Calculated properties

Compound & Space group & Functional & Mean Mg Bader volume [Å^3] & Mean Pd Bader volume [Å^3] & Mean Zn Bader volume [Å^3] & Mean Ga Bader volume [Å^3] \\
\hline
Mg2PdZnGa & P21/m & DFT-r2SCAN & 6.5 & 29.9 & 22.9 & 19.1 \\